Simulation summary

With AM05, we obtain for Sr₄AlGa₅ [Amm2] (remark: doubtful: it includes the strain energy of another functional's geometry) a mixing energy relative to Sr₂Ga₃ and Sr₂Al₃ in the Cmcm structure of -5.088 meV per atom.